- SrHfO3 (Cmcm, no. 63): HSE06 theoretical E_gap 5.61 eV; vs observed: SrHfO3 (cubic perovskite, Pm-3m): band gap 6.1 eV
- MnPt3Cu (Cmcm, no. 63): r2SCAN theoretical E_gap 0.00 eV
- AgCuZnSiTe4 (I-4): HSE06 theoretical E_gap 0.99 eV
- C12H22F3OP (Cc, no. 9): r²SCAN+rVV10 theoretical E_gap 4.23 eV
- RaLaF5 (C2/c, no. 15): HSE06 theoretical E_gap 8.95 eV
- Ta2CoRh5 (Pbam): r2SCAN theoretical E_gap 0.00 eV
- TlV2S4 (Imm2, no. 44): HSE06 theoretical E_gap 0.79 eV
- BiIn3Se6 (P21/m, no. 11): HSE06 theoretical E_gap 1.69 eV
- RbPbPrBr6 (P-31c, no. 163): HSE06 (remark: 4f levels left out) theoretical E_gap 4.93 eV
- RbAc2IrO6(O2) (P2/m, no. 10): HSE06 theoretical E_gap 0.46 eV
- AmMg3P3 (P63/mmc, no. 194): HSE06 theoretical E_gap 0.45 eV
- BaAg5Ga2 (Immm): r2SCAN theoretical E_gap 0.00 eV
- C22H27Cl2NSn (C2): HSE06 theoretical E_gap 5.26 eV
- Hf2Fe3Ru (P63/mmc, no. 194): r2SCAN theoretical E_gap 0.00 eV
- K2InAlSe4 (I-4, no. 82): r²SCAN+rVV10 theoretical E_gap 2.43 eV
- Fe5Ni4Cu (P-1, no. 2): r2SCAN theoretical E_gap 0.00 eV
- La4AsSe3 (Pm-3m, no. 221): r²SCAN+rVV10 theoretical E_gap 0.00 eV
- KAsTeO6 (P312, no. 149): HSE06 theoretical E_gap 4.92 eV
- Cr2CoPt8 (C2/m, no. 12): r2SCAN theoretical E_gap 0.00 eV
- Bi7Sb5 (Cm): HSE06 theoretical E_gap 0.00 eV
- LiP (P212121, no. 19): HSE06 theoretical E_gap 1.68 eV
- KScGeBr6 (P-31c, no. 163): HSE06 theoretical E_gap 3.83 eV
- Sr2YCu2CoO7 (Ima2): HSE06 theoretical E_gap 2.82 eV
- Al2TeS4 (I4/m): HSE06 theoretical E_gap 2.58 eV